DFT results

compound  space group  system  functional  remark  result  observed
ZnGaAsS  R3m  +0.75% biaxial strain in the (0001) plane  DFT (r2SCAN)  -  strain normal to the (0001) plane -0.363 %  -
Tl2PbI4  No. 12  -  DFT (r2SCAN)  -  calculated band gap 2.3 eV  -
Hg3Ga3Te2SeI3  P31m  -  rVV10  -  hole mass (harmonic mean over directions) 0.297 m_e; shear modulus (Hill average) 12.26 GPa; Young's modulus (Hill average) 31.53 GPa; highest zone-centre vibration of the computed cell 234.7 cm⁻¹; energy of mixing from HgGaTeI and HgGaSeI in the P3m1 structure -0.450 meV/atom; Poisson's ratio (Hill average) 0.285  -
In4Ni4BiSb3  No. 215  -  hybrid DFT (HSE06)  -  lowest optical phonon at the zone centre (negative if imaginary) 59.15 cm⁻¹  -
ordered InP0.25As0.25Sb0.5  No. 160  -  PET-OMat-S+D3(BJ) (machine-learned potential)  -  elastic constant C44 17.34 GPa; Poisson's ratio (Hill average) 0.314; Vickers hardness (empirical estimate) 3.040 GPa; longitudinal speed of sound in a polycrystal 3.701 km/s; transverse speed of sound in a polycrystal 1.927 km/s; elastic Debye temperature 204.4 K  -
La4Cu3Ge  Pmm2  -  DFT (PBEsol)  -  volume 24 Å³/atom  -
LaNi3Cu2  No. 65  -  MACE-MPA-0 (machine-learned potential)  -  shear modulus (Hill average) 47.10 GPa; Young's modulus (Hill average) 123.4 GPa; Poisson's ratio (Hill average) 0.310; longitudinal speed of sound in a polycrystal 4.570 km/s; transverse speed of sound in a polycrystal 2.398 km/s; elastic Debye temperature 324.2 K  LaNi3Cu2 (Haucke compound, P6/mmm): Debye temperature = 349.3 K (polycrystal, calorimetric, low-temperature calorimetry)
Ni2AuCd  No. 123  -  DFT (LDA)  -  volume 14 Å³/atom  -
Al4PN2Sb  No. 115  -  r²SCAN+SOC  -  density of states within about 0.2 eV of the Fermi level 0.198 states/eV per atom  -
MgV3N  No. 221  -  vdW-DF  -  density of states within about 0.2 eV of the Fermi level 1.589 states/eV per atom  -
CaCuAs  No. 129  -  DFT (PBEsol)  -  calculated band gap 0.0 eV  -
CaBeSbH  No. 156  -  PET-OMAD-S (machine-learned potential)  -  elastic constant C44 36.69 GPa; Poisson's ratio (Hill average) 0.226; longitudinal speed of sound in a polycrystal 4.891 km/s; transverse speed of sound in a polycrystal 2.911 km/s; elastic Debye temperature 375.4 K  -
LaScGe2O7  No. 5  -  r²SCAN50  -  calculated smallest direct gap 9.199 eV  -
Ti4IrAu  No. 123  -  PBEsol+SOC  doubtful: the average over energy may be far from the value at the Fermi level itself, and can even change the other way  density of states within about 0.2 eV of the Fermi level 0.515 states/eV per atom  -
ordered MgS0.25Te0.25Se0.5  No. 38  -  DFT (r2SCAN)  -  hole mass (harmonic mean over directions) 0.524 m_e; highest zone-centre vibration of the computed cell 319.7 cm⁻¹; energy of mixing from Mg4STe3 and Mg4SSe3 in the Amm2 structure 18.00 meV/atom  -
La5Te  No. 123  -  DFT (PBEsol)  -  density of states within about 0.2 eV of the Fermi level 1.384 states/eV per atom; shear modulus (Hill average) 16.53 GPa; Young's modulus (Hill average) 42.81 GPa; elastic constant C11 63.08 GPa; elastic constant C12 12.53 GPa; elastic constant C13 30.64 GPa  -